Simulation summary

* AgCaGe₂Ni (I-4m2): DFT-r2SCAN formation energy from the elements -0.34 eV/atom
* C₁₄H₆Ag₂N₂NiO₁₀ (P-1): DFT-HSE06 theoretical bandgap energy 3.37 eV
* B₄S₇Sr (Pmn2₁): r2SCAN + spin-orbit coupling r²SCAN bandgap including SOC 3.22 eV
* Cu₃Pd₄Zn₂ (P-3m1): DFT-r2SCAN formation energy from the elements -0.32 eV/atom
* LiO₆OsW (P4₂nm): DFT-r2SCAN average Bader volume per Li atom 3.0 Å^3, average Bader volume per Os atom 10.5 Å^3, average Bader volume per W atom 8.8 Å^3, average Bader volume per O atom 12.6 Å^3
* Al₂CuMg (Cmcm): DFT-r2SCAN spectral width of the indefinite-permittivity range 0.00 eV, mean ε2 over 800–2500 nm (interband only, no Drude term) 32
* C₂₀H₁₈N₂O₂S₂ (P-1): r2SCAN+rVV10 C 2p orbital occupancy per atom 2.7, C 2p-band center vs. VBM (occupied states) -5.49 eV, H 1s orbital occupancy per atom 0.6, H 1s-band center vs. VBM (occupied states) -6.30 eV, O 2p orbital occupancy per atom 4.6, O 2p-band center vs. VBM (occupied states) -3.67 eV
* Cs₃SbSe₃ (P2₁3): r2SCAN + spin-orbit coupling r²SCAN bandgap including SOC 2.53 eV